DFT results

Compound & Symmetry & Method & Result \\
\hline
Cs₂TlPbBr₆ & P2₁/c, monoclinic & r2SCAN+rVV10 & resistivity times mean free path along worst axis 72.3 ×10⁻¹⁶ Ω m² \\
Cu₄Au₃Al & Immm, orthorhombic & r2SCAN & resistivity times mean free path along worst axis 16.0 ×10⁻¹⁶ Ω m² \\
CoRh2 & P-3m1 & r2SCAN & resistivity times mean free path along worst axis 18.4 ×10⁻¹⁶ Ω m² \\
Ni₂IrPd & P4/mmm, tetragonal & r2SCAN & resistivity times mean free path along worst axis 40.4 ×10⁻¹⁶ Ω m² \\
ScHf₂Al₂ & P4/mbm, tetragonal & r2SCAN & resistivity times mean free path along worst axis 24.0 ×10⁻¹⁶ Ω m²; spin polarisation of current 12 % \\
MnAlTe₄ & P2/m, monoclinic & r2SCAN+rVV10 & resistivity times mean free path along worst axis 77.3 ×10⁻¹⁶ Ω m² \\
Fe₄P₃ & C2/m, monoclinic & r2SCAN & resistivity times mean free path along worst axis 93.3 ×10⁻¹⁶ Ω m² \\
La₂Ga₂Sn & Cmcm, orthorhombic & r2SCAN & resistivity times mean free path along worst axis 264 ×10⁻¹⁶ Ω m² \\
Ca₆PdPt₂ & Immm, orthorhombic & r2SCAN & resistivity times mean free path along worst axis 40.2 ×10⁻¹⁶ Ω m² \\
Cu₆Zn₈Al & R3̄, rhombohedral & r2SCAN & resistivity times mean free path along worst axis 9.93 ×10⁻¹⁶ Ω m² \\
TlCu₄Se₃ & P4/mmm, tetragonal & r2SCAN & resistivity times mean free path along worst axis 121 ×10⁻¹⁶ Ω m² \\
SrCoPdGe₂ & I4̄m2, tetragonal & r2SCAN & resistivity times mean free path along worst axis 25.6 ×10⁻¹⁶ Ω m² \\
Y₃IrAg₂ & Cmmm, orthorhombic & r2SCAN & resistivity times mean free path along worst axis 16.9 ×10⁻¹⁶ Ω m² \\
YbGa4 & C2/m & r2SCAN & resistivity times mean free path along worst axis 51.0 ×10⁻¹⁶ Ω m² \\
Sr₂Ag₄SnSb₃ & P4̄m2, tetragonal & r2SCAN+rVV10 & resistivity times mean free path along worst axis 91.7 ×10⁻¹⁶ Ω m² \\
Y₂Ni₁₂As₇ & P6̄, hexagonal & r2SCAN & resistivity times mean free path along worst axis 50.0 ×10⁻¹⁶ Ω m² \\